compound & symmetry & theory & result \\
\hline
Nb₃TeICl₆ & P3m1, No. 156 & r2SCAN+rVV10 & shear modulus 14.1 GPa; Young modulus 35.5 GPa; ν 0.26; mass density 4.36 g/cm^3; B 19.6 GPa; AU 7.2 \\
ordered FeTe₀.₇₅Se₀.₂₅ & Cmm2, No. 35 & r2SCAN+rVV10 & mh* along b 0.73 m0; a-axis hole effective mass 1.1 m0; mh* along c 18 m0 \\
Au₂ZnI₄ & I4̄2m, No. 121 & r2SCAN meta-GGA & r²SCAN energy gap without spin-orbit interaction 1.42 eV \\
RbSiAsS₄ & P2₁/m, No. 11 & r2SCAN + SOC & hole-band spin splitting 0.00 meV; spin-splitting coefficient αVB 0.00 eV Å; conduction-electron spin splitting 0.00 meV; linear spin-splitting coefficient of the conduction band 0.00 eV Å \\
VPt2Zn & I4/mmm & r2SCAN meta-GGA & E_form -0.61 eV per atom \\
NiNb₄B & P4/mcc, No. 124 & r2SCAN meta-GGA & 4d orbital population per Nb atom (occupied states) 4.2; niobium 4d band centre (filled states only, Fermi level at zero) -2.13 eV; 3d orbital population per Ni atom (occupied states) 8.7; nickel 3d band centre (filled states only, Fermi level at zero) -2.42 eV; 2p orbital population per B atom (occupied states) 2.5; boron 2p band centre (filled states only, Fermi level at zero) -2.95 eV \\
WTa₁₄ & P4₂/mnm, No. 136 & r2SCAN meta-GGA & E_form -0.02 eV per atom \\
Ga₆Sc₂Y & P6/mmm, No. 191 & r2SCAN meta-GGA & plasma energy 4.89 eV; RMS Fermi velocity 6.84 ×10⁵ m/s; interconnect figure of merit ρλ 14.4 ×10⁻¹⁶ Ω m²; ħω_p,min 4.50 eV; maximum Drude plasma frequency 5.58 eV; best-axis ρλ 11.3 ×10⁻¹⁶ Ω m² \\